Task: estimate the HSE06 result for the (101) face of tetragonal AgRaPoF (P4/nmm) (8.4 Å slab).
Answer: surface energy 0.4 J m⁻²

Task: estimate the PBEsol result for the (11-20) face of rhombohedral YPt2Al intermetallic (R-3m) (4.3 Å slab).
Answer: surface energy 1.6 J m⁻²

Task: estimate the PBEsol result for the (11-20) surface of In2Ga2P3As (P3m1) (8.0 Å film).
Answer: surface energy 0.5 J m⁻²

Q: What does PBEsol give for the (100) face of orthorhombic scandium silver selenide ScAgSe2 (P212121) (9.9 Å slab)?
A: The surface energy is 0.6 J m⁻².

Q: What does SCAN+rVV10 give for the (110) face of tetragonal ScRh4 intermetallic (I4/m) (4.3 Å slab) (remark: doubtful: it includes the strain energy of another functional's geometry)?
A: The surface energy is 2.6 J m⁻².

Task: estimate the r2SCAN+D3(BJ)-ATM result for the (10-10) face of hexagonal ScZrIn intermetallic (P63/mmc) (17.3 Å slab) (remark: doubtful: the cells may differ in a second way, such as a distortion that only some of them made, so their differences needn't come from the stated change).
Answer: surface energy 1.6 J m⁻²

Task: estimate the PBEsol result for the (11-20) surface of MnRhAs (P63mc) (8.1 Å film).
Answer: surface energy 1.4 J m⁻²

Q: What does WC give for the (110) face of orthorhombic platinum digermanide (PtGe2) (Pnnm) (12.7 Å slab) (remark: doubtful: it includes the strain energy of another functional's geometry)?
A: The surface energy is 1.0 J m⁻².